When the neutral V_{Se} defect in rhombohedral Sn2SeTe (R-3m) (28-atom supercell) is calculated with HSE06 (remark: doubtful), the net spin moment of the cell is 0.000 μB. We ran rVV10 on the Cu_{Sn} defect in tetragonal SnPb3O4 (I4mm) (on 1 of 4 sublattice sites) and found that its net spin moment of the cell is 1 μB and its largest spin moment on one atom is 0.540 μB. When a neutral Sc vacancy in ScCu2AlO4 (P-3m1) (32-atom cell) is calculated with PBE+U+D3(BJ)-ATM, the net spin moment of the cell is 3 μB and the largest spin moment on one atom is 0.266 μB. When the N_{O} defect (site 2 of 6) in orthorhombic HfZr3O8 (Amm2) (with 12.5% nitrogen) is calculated with PBE, the net spin moment of the cell is 1 μB and the largest spin moment on one atom is 0.265 μB. We ran r2SCAN on a neutral Cd vacancy (site 4 of 4) in Cd8S7Se (Cmmm) (32-atom cell) (remark: doubtful: the moment doesn't fit the electron count, so bands are partly filled on this k-mesh) and found that its net spin moment of the cell is 1.674 μB and its largest spin moment on one atom is 0.141 μB. We ran r2SCAN+D3(BJ) on the neutral Al_{Se} defect in hexagonal Al2SeS (P-6m2) (32-atom supercell) (remark: doubtful: the moment doesn't fit the electron count, so bands are partly filled on this k-mesh) and found that its net spin moment of the cell is 0.796 μB and its largest spin moment on one atom is 0.054 μB. When the neutral O_{i} defect in tetragonal Sr3CuFe2O6 (P4/mmm) (48-atom supercell) is calculated with PBEsol (remark: doubtful), the net spin moment of the cell is 26.7 μB. We ran LAK on V substituting for Hf in Hf2N2S (P-3m1) (1 in 12) and found that its net spin moment of the cell is 1 μB and its largest spin moment on one atom is 1.061 μB.